DFT results

An O atom (bonded to 2 Ga and 1 Zn; to 1 In, 2 Ga and 1 Zn without the defect; 3.04 Å from the defect) at interstitial H (charge -1; as a hydroxyl; nearest metals Ga at 2.4 Å, In at 2.8 Å, In at 3.0 Å, In at 3.2 Å and Ga at 3.2 Å) in amorphous InGaZnO_x (In/Ga/Zn molar ratio 3/2/1) was studied in LAK on r2SCAN geometries (remark: such values missed their lab check; a learned potential made the glass; it may ionize in a larger cell; metals trap two of the electrons, and in HSE06 such forms are almost never as stable as charge +1; includes a lasting rearrangement of the glass), where its ¹⁷O QCC (C_Q) equals -3.57 MHz.
Within HSE06 on r2SCAN geometries, an O atom (neighbours In at 2.01 Å (which has 5 O), In at 2.08 Å (6 O); 3.85 Å from the defect) at an O vacancy (charge +2; the missing O was bonded to 2 In and 1 Ga; nearest metals Ga at 1.3 Å, In at 2.4 Å, In at 2.5 Å, Zn at 2.9 Å and In at 3.3 Å) in amorphous InGaZnO_x (In/Ga/Zn molar ratio 10/1/1) (remark: such values missed their lab check; a learned potential made the glass; includes a lasting rearrangement of the glass) is found to have a ¹⁷O QCC (C_Q) of -5.64 MHz and an EFG tensor asymmetry of 0.85.
An O atom (bonded to 3 Ga; 3.43 Å from the defect) (the lower in coupling of 2 such) at interstitial H (charge -1; as H on metal; nearest metals Ga at 1.7 Å, Ga at 1.8 Å, Ga at 2.6 Å, Ga at 2.9 Å and Ga at 3.2 Å) in Ga2O3 in the amorphous phase was studied in LAK on r2SCAN geometries (remark: such values missed their lab check; a learned potential made the glass; usually not the lowest form at this charge), where its ¹⁷O QCC (C_Q) equals 3.79 MHz.
An O atom (bonded to 2 In and 2 Zn; 2.81 Å from the defect) at two interstitial H from a split H2 (charge 0; as one H on metal and a hydroxyl; the metals nearest to either H are Zn at 1.7 Å, In at 2.1 Å, In at 2.6 Å, In at 2.8 Å and In at 2.9 Å) in amorphous In-Zn oxide (In:Zn = 2:1) was studied in HSE06 on r2SCAN geometries (remark: such values missed their lab check; a learned potential made the glass), where its ¹⁷O QCC (C_Q) equals 2.82 MHz.